| formula | symmetry | case | functional | remark | result | expt. |
|---|---|---|---|---|---|---|
| WO₂Br₂ (tungsten dibromide dioxide) | P4/mmm | - | RPA@r2SCAN | - | E_form -1.43 eV/atom | WO2Br2 (phase not stated): formation enthalpy = -170.3 kcal/mol, or -1.477 eV/atom (298 K) |
| Al₄CCl₆O | R3m | 0.5 GPa | DD-r2SCANH | - | theoretical smallest direct gap 4.588 eV | - |
| Br₂C₄F₆Te | C2/c | - | r2SCAN+D3(BJ) | - | average volume per atom 18.4 Å³/atom | - |
| MgCdMn2Te4 | R3m | - | DFT-HSE06 | not the ground state | magnetic moment 1.25 Bohr magnetons per atom | - |
| FeIn | P6/mmm | 120° spin configuration | DFT-PBEsol | - | magnetic moment 0.00 Bohr magnetons per atom | - |
| AgC₂Rb | P4₂/mmc | same cell size and shape as CsAgC₂ | HSE12s | - | strong-absorption edge at α = 10 × 10⁴ cm⁻¹ 4.132 eV; R(589 nm) 7.938 %; n at 589 nm 1.784; k at 589 nm 0.000; n at 193 nm 1.393; k at 193 nm 0.670 | - |
| CdHgMg₂Te₄ | I4̄ | +1.5% isotropic strain within the (001) plane | GLLB-SC | - | hole effective mass (harmonic mean over directions) 0.376 m_e | - |
| GeAs4S7 | P-3m1 | on the lattice of GeSb4S7 | DFT-HSE06 | - | theoretical smallest direct gap 1.043 eV | - |
| AlGeW | I4mm | - | DFT-r2SCAN | - | average volume per atom 15.0 Å³/atom | - |
| C₄H₄N₈ | P2₁/c | 2 GPa | PBEsol+D3(BJ) | doubtful | hole effective mass (harmonic mean over directions) 3.479 m_e | - |
| Cd6S5Te | R3 | +1% uniaxial strain along [1-100] | DFT-HSE06 | - | theoretical smallest direct gap 1.872 eV; hole effective mass (harmonic mean over directions) 0.506 m_e; ΔE vs. the undeformed cell 0.348 meV atom⁻¹; uniaxial stress σ (positive in tension) 0.490 GPa | - |
| BHf₃N₂ | Immm | - | DFT-PBEsol | - | average volume per atom 12.1 Å³/atom | - |
| Cu₃Ga₂Pt₂ | R3m | - | PET-OMAD-S (machine-learned potential) | - | bulk elastic modulus 153 GPa | - |
| Au₃Cu₂Sn | Cmmm | - | HSE12s | - | elastic Debye temperature θD 150.3 K | - |
| triclinic tetrathiafulvalene (C₆H₄S₄) | - | 1 GPa | HSE12 | doubtful | CBM effective mass 2.12 m_e | - |
| BiLa₂Te | Cmme | -0.75% isotropic strain within the (001) plane | DFT-r2SCAN | - | DOS within ~0.4 eV of EF 0.514 states/eV per atom; ΔE vs. the undeformed cell 1.238 meV atom⁻¹; average in-plane normal stress (+ tensile, − compressive) -0.751 GPa | - |